At the r²SCAN+rVV10 shifted to the HSE06 gap level, Ba2 K1 Se5 U1 (space group Immm, #71) shows a refractive index extrapolated to infinite wavelength of 2.38, a high-frequency dielectric constant of 5.67, a RI at 589 nm of 2.87, a long-wavelength refractive-index anisotropy of 0.112, a birefringence at 589 nm of 0.011 and a direct absorption edge (α = 1 μm⁻¹) of 1.71 eV.

At the r²SCAN shifted to the HSE06 gap level, Cl1 Cs1 O3 U1 (space group P21/m, #11) shows a refractive index extrapolated to infinite wavelength of 1.81, a high-frequency dielectric constant of 3.27, a RI at 589 nm of 1.85, a long-wavelength refractive-index anisotropy of 0.081, a birefringence at 589 nm of 0.098 and an Abbe number of 24.